Computed values

Within r2SCAN+rVV10, Sr2Ca5Cd2Se3S6 (space group #164) is found to have a volume of 24.0 Å³ per atom.
Within r2SCAN+rVV10, the magnesium hafnium titanium nitride Mg4HfTi3N8 (space group #166) is found to have a volume of 10.1 Å³ per atom.